According to PET-OMat-S (machine-learned potential), Al2CO (I-42d) has a lowest zone-center optical phonon frequency (negative if imaginary) of 260.7 cm⁻¹, an average κ<sub>L</sub> at 300 K of 30.45 W/(m K), a phonon thermal conductivity perpendicular to the c-axis at 300 K of 28.80 W/(m K), a c-axis phonon thermal conductivity κ<sub>ph</sub> at T = 300 K of 33.75 W/(m K) and an average lattice thermal conductivity of the isotopically pure crystal at 300 K of 30.50 W/(m K). According to r2SCAN, Ga<sub>3</sub>AlP<sub>3</sub>N (Pmm2, #25) has a lowest zone-center optical phonon frequency (negative if imaginary) of 100.8 cm⁻¹. At the PBEsol level, LaHgHfBi3 (P21/m) shows a lowest zone-center optical phonon frequency (negative if imaginary) of 33.46 cm⁻¹. According to PBEsol, La<sub>2</sub>S<sub>3</sub> (C2/m, #12) has a lowest zone-center optical phonon frequency (negative if imaginary) of 48.42 cm⁻¹. At the r2SCAN level, Mg3ZnSe4 (Amm2) (-1% biaxial strain in the (010) plane) shows a lowest zone-center optical phonon frequency (negative if imaginary) of 22.37 cm⁻¹, a mean high-frequency relative permittivity of 4.502 and a polarization-averaged long-wavelength refractive index of 2.122. At the PET-OMat-S (machine-learned potential) level, MgGeN<sub>2</sub> (I-42d, #122) shows a lowest zone-center optical phonon frequency (negative if imaginary) of 245.3 cm⁻¹, an average κ<sub>L</sub> at 300 K of 51.80 W/(m K), a phonon thermal conductivity perpendicular to the c-axis at 300 K of 51.95 W/(m K), a c-axis phonon thermal conductivity κ<sub>ph</sub> at T = 300 K of 51.50 W/(m K) and an average lattice thermal conductivity of the isotopically pure crystal at 300 K of 57.10 W/(m K). According to PBEsol, NbMo<sub>2</sub> (Fd-3m, #227) has a lowest zone-center optical phonon frequency (negative if imaginary) of 137.9 cm⁻¹. At the r2SCAN level, Hf<sub>2</sub>S (P6<sub>3</sub>/mmc, #194) (-0.75% biaxial strain in the (0001) plane) shows a lowest zone-center optical phonon frequency (negative if imaginary) of 78.36 cm⁻¹.